Computed values

Crystal  Symmetry  Theory  G [GPa]  Tensile modulus [GPa]
FeCo₃Rh₄Si₄  Pm  GGA-PBEsol  88  233